DFT results

| formula | symmetry | theory | calculated E_g [eV] |
|---|---|---|---|
| SrAl2HfO6 | R3 | SCAN | 5.16 |